Computed values

tetragonal W₁₀GeSi₅ in I422 / DFT (r2SCAN) / average Bader volume of W: 15.0 Å^3 / average Bader volume of Ge: 14.0 Å^3 / average Bader volume of Si: 13.3 Å^3
triclinic C₁₂H₁₂ClCuN₄O₄S₄ in P-1 / r2SCAN+rVV10 / average Bader volume of Cl: 5.3 Å^3
monoclinic Cu₄Mg₇Ca₃ in C2/m / DFT (r2SCAN) / average Bader volume of Ca: 15.7 Å^3 / average Bader volume of Mg: 12.2 Å^3 / average Bader volume of Cu: 43.4 Å^3
tetragonal Sn₄Ni₃MgSr₂ in P-4m2 / DFT (r2SCAN) / average Bader volume of Sr: 19.2 Å^3 / average Bader volume of Mg: 7.0 Å^3 / average Bader volume of Ni: 19.1 Å^3 / average Bader volume of Sn: 29.5 Å^3
rhombohedral Ti₇MnCaSr₇O₂₄ in R3m / r2SCAN+U / average Bader volume of Sr: 15.4 Å^3 / average Bader volume of Ca: 12.3 Å^3 / average Bader volume of Mn: 6.6 Å^3 / average Bader volume of Ti: 6.6 Å^3 / average Bader volume of O: 12.4 Å^3
tavorite LiFePO₅H / r2SCAN+U / average Bader volume of Li: 3.1 Å^3 / average Bader volume of Fe: 7.5 Å^3 / average Bader volume of H: 1.8 Å^3 / average Bader volume of P: 2.7 Å^3 / average Bader volume of O: 14.5 Å^3
NiPt3 in Pmmn / DFT (r2SCAN) / average Bader volume of Ni: 10.0 Å^3
tetragonal GaZn₂La₅ in I4/mcm / DFT (r2SCAN) / average Bader volume of La: 29.2 Å^3 / average Bader volume of Zn: 28.3 Å^3 / average Bader volume of Ga: 35.1 Å^3
CuNiAlF6 in P-31c / r2SCAN+U / average Bader volume of Cu: 12.7 Å^3 / average Bader volume of Ni: 9.1 Å^3 / average Bader volume of Al: 3.0 Å^3 / average Bader volume of F: 13.0 Å^3
orthorhombic In₂Zn₂Ti₃ in Cmmm / DFT (r2SCAN) / average Bader volume of Ti: 13.1 Å^3 / average Bader volume of Zn: 16.9 Å^3 / average Bader volume of In: 24.1 Å^3
trigonal CuIrK₂H₆ in P-3m1 / DFT (r2SCAN) / average Bader volume of K: 22.2 Å^3 / average Bader volume of Ir: 19.3 Å^3 / average Bader volume of Cu: 16.7 Å^3 / average Bader volume of H: 9.6 Å^3
monoclinic SnIrBa in P2₁/c / DFT (r2SCAN) / average Bader volume of Ba: 28.7 Å^3 / average Bader volume of Ir: 30.3 Å^3 / average Bader volume of Sn: 30.0 Å^3
cubic PtMg₂Sc in F-43m / DFT (r2SCAN) / average Bader volume of Sc: 12.1 Å^3 / average Bader volume of Mg: 7.1 Å^3 / average Bader volume of Pt: 46.5 Å^3
tetragonal Ga₄Ir₃RuY₂ in P-4m2 / DFT (r2SCAN) / average Bader volume of Y: 15.4 Å^3 / average Bader volume of Ru: 19.6 Å^3 / average Bader volume of Ir: 25.1 Å^3 / average Bader volume of Ga: 13.7 Å^3
MoO2(NO3)2 in P21/c / r2SCAN+rVV10 / average Bader volume of Mo: 8.9 Å^3 / average Bader volume of N: 5.6 Å^3 / average Bader volume of O: 14.9 Å^3
tetragonal SnTcHf in I4/mmm / DFT (r2SCAN) / average Bader volume of Hf: 15.7 Å^3 / average Bader volume of Tc: 18.8 Å^3 / average Bader volume of Sn: 27.2 Å^3